Simulation summary

formula	symmetry	method	largest site-resolved magnetic moment [μ_B]	magnetisation μ0M [T]	magnitude of the spin polarisation P at the Fermi energy [%]	magnetic energy difference ΔE = E_other − EFM (lowest-energy other order) [meV per magnetic atom]
tetragonal Sr3Lu2Fe2Nb2As2N6S	I4mm	r2SCAN meta-GGA	2.85	0.00	0.00	-320